First-principles data

ωB97X-D3(BJ) predicts that the encounter complex for gas-phase conversion of AlF3 and GeH4 into AlHF2 and GeH3F by ligand exchange (multiplicity: singlet) has a separation of the germanium and fluorine atoms between which the reaction forms a bond of 3.08 Å and a Ge-F MBO (bond formed on reaction) of 0.02.